Simulation summary

Cu3In2PdZr2 [No. 115], Sn_In, 1 out of 8; DFT (r2SCAN); energy of substitution: 0.15 eV
S10Sn3Ti2 [No. 164]; r2SCAN+D3(BJ); a: 3.568 Å; lattice parameter c: 29.29 Å
Ge2MgSrZn [No. 119], (1 0 0) surface, 4.4 Å thick film; DFT-PBEsol; electronic density of states near the Fermi level (within about 0.2 eV): 0.389 states/eV per atom
BaCaCdPAs [Cmc21], (010) surface, 8.6 Å film; BEEF-vdW; electron affinity (EA): 2.31 eV
BiFS [No. 156], atomically thin sheet, 1L; mBEEF (remark: doubtful); electron affinity (EA): 5.16 eV
C3GeSi [No. 8], neutral V_Ge (site 2 of 2), 50-atom host supercell; DFT (r2SCAN); electronic density of states near the Fermi level (within about 0.4 eV): 0.117 states/eV per atom
BaAu2ZnIn [I-4m2], (100) surface, 4.5 Å film; DFT-PBEsol; specific surface energy: 0.78 J/m2
Mg2S5TeZn4 [No. 143], neutral V_Zn (next to 3 S and 1 Te), 36-atom host supercell; DFT-PBEsol (remark: doubtful: the moment doesn't fit the electron count, so bands are partly filled on this k-mesh); total magnetic moment per cell: 1.871 μ_B; maximum site-projected spin moment: 0.284 μ_B
Si4TaW [No. 12], Ge_Si (next to 5 Si, 4 Ta and 1 W), 1 out of 24; rev-vdW-DF2 (remark: doubtful: it includes the strain energy of another functional's geometry); energy of substitution: 0.66 eV
Zn8AgSe9 [R3m], far pair; hybrid DFT (HSE06) (remark: doubtful: it includes the strain energy of another functional's geometry); pair interaction energy E_int (negative values indicate attraction): -0.144 eV
GaBP2 [Pmc21], Hg substituting for Ga, 1 in 8; hybrid DFT (HSE06); calculated maximum gap around the Fermi energy: 0.405 eV; calculated gap between the highest occupied and lowest unoccupied levels: 0.000 eV
AlO4V [No. 216], P_O, 1 out of 16; MS0; total magnetic moment per cell: 1 μ_B; maximum site-projected spin moment: 0.354 μ_B
CsTiO6I [P312], (11-20) surface, 10.4 Å film; HISS+SOC; calculated lowest direct band-gap energy E_dir: 4.795 eV
As3Ga5P2SbSi [No. 1], small pair separation; DFT (r2SCAN); minimum Si–Si separation: 3.816 Å
C8Nb2Si3W3 [No. 156]; hybrid DFT (HSE06); elastic stiffness c33: 429.1 GPa; elastic stiffness c44: 33.16 GPa; VRH Poisson's ratio: 0.368
BaCrNbO6Sr [No. 216]; DFT (r2SCAN) (remark: not the ground state); ΔEf: -3.10 eV/atom
ZnMoO4 [P2/c], (001) surface, 4.9 Å film; HSEsol; electron affinity (EA): 4.12 eV
PbCd5S3Te3 [Cm], neutral S vacancy (site 2 of 3), 36-atom cell, from the pure elements; r2SCAN+rVV10; energy of formation: 3.35 eV
AgCu3Pd5Y9 [No. 8], small pair separation; DFT (r2SCAN); electronic density of states near the Fermi level (within about 0.4 eV): 0.633 states/eV per atom
SnGe3O8 [P2/m], neutral O vacancy (site 4 of 4), 48-atom cell, from the pure elements; SevenNet-0 (machine-learned potential); energy of formation: 4.22 eV
ordered Cd0.25Zn0.75S0.5Se0.5 [No. 8], Cu_Cd, 1 out of 4; r2SCAN+rVV10+SOC (remark: doubtful: it includes the strain energy of another functional's geometry); energy of substitution: 1.52 eV
Mg2MnRh3 [No. 123], neutral Mn_Rh (8-fold site), 24 atoms per supercell, pure elements as reference; vdW-DF2 (remark: doubtful: it includes the strain energy of another functional's geometry); energy of formation: 1.57 eV
Cu2HgS4Sn [No. 31], As_S (site 3 of 3), 6.25% As doping; DFT (r2SCAN); a: 7.897 Å; b-axis lattice constant: 6.734 Å; lattice parameter c: 6.470 Å; doped-site bond distance d_avg, averaged over the 4 nearest neighbours: 2.445 Å; relative change in volume per atom: 0.811 %
Al2As4Sr3 [No. 15]; DFT (r2SCAN); a: 13.55 Å; b-axis lattice constant: 10.47 Å; lattice parameter c: 6.847 Å